First-principles data

## BaGaAlSeS3 (space group Aem2, orthorhombic)
PBEsol results
bulk modulus K: 34 GPa

## Co2Pt4AuCu (space group P4mm, tetragonal), Fe at the Co position (site 2 of 2), 12.5% Fe substitution
PBEsol results
length of lattice vector a: 2.723 angstrom
c lattice constant: 14.93 angstrom
⟨dNN⟩ (dopant site, 12-fold coordination): 2.651 angstrom
ΔV_atom/V_atom: 0.223 %

## 1T-TaS2 (space group P-3m1), Pb substituting for Ta, 25% Pb
PBEsol+SOC results
density of states within about 0.4 eV of the Fermi energy: 0.308 states/eV per atom

## BaLaSb (space group I4/mmm, tetragonal)
r2SCAN-L results
density of states within about 0.4 eV of the Fermi energy: 1.116 states/eV per atom

## Ti2Pt2S6TeSe (space group P1)
rVV10 results
enthalpy of formation: -0.84 eV/atom

## MnP-type PdSi (space group Pnma)
r2SCAN results
density of states within about 0.4 eV of the Fermi energy: 0.265 states/eV per atom
G_Hill: 70.20 GPa
Hill-averaged Young's modulus: 184.2 GPa
Hill-averaged Poisson ratio: 0.312
polycrystalline longitudinal elastic wave velocity vl: 5.824 km/s
transverse sound velocity vt of the polycrystalline aggregate: 3.046 km/s

## Fe2NiGa (space group I4/mmm, tetragonal), (100) surface plane, film thickness 6.9 Å
PBEsol results
electron work function: 4.57 eV

## NbFe3Ga2 (space group P-3m1, trigonal)
PBEsol results
enthalpy of formation: -0.26 eV/atom

## CsAcSSe (space group R3m, rhombohedral)
r2SCAN results
length of lattice vector a: 4.523 angstrom
c lattice constant: 25.20 angstrom

## SrCuBiS3 (space group P2_1/m, monoclinic)
PBEsol+D3(BJ) results
remark: doubtful: it includes the strain energy of another functional's geometry
enthalpy of formation: -1.09 eV/atom

## Zr2N2O (space group I4/mmm, tetragonal), (101) surface plane, film thickness 7.5 Å
PBEsol results
calculated direct gap Eg,dir: 2.583 eV

## TaCo3 (space group I4/mmm, tetragonal)
HSE06 results
net spin moment: 0.90 μ_B/atom

## SrHN (space group I4mm, tetragonal), (110) surface plane, film thickness 10.6 Å
PBEsol results
remark: doubtful: the cell isn't fully relaxed
ionization potential: 2.41 eV

## Ti4C2AsP (space group P-6m2, hexagonal)
HSE06 results
density of states within about 0.4 eV of the Fermi energy: 0.432 states/eV per atom

## Sc2BiSbTe6 (space group Pm), sheet, 1 layer
rVV10 results
calculated direct gap Eg,dir: 1.155 eV

## Nb2VW (space group P4/mmm), Zr substituting for V, 1 in 8
r2SCAN results
remark: not the ground state; doubtful
ΔE_sub: 0.51 eV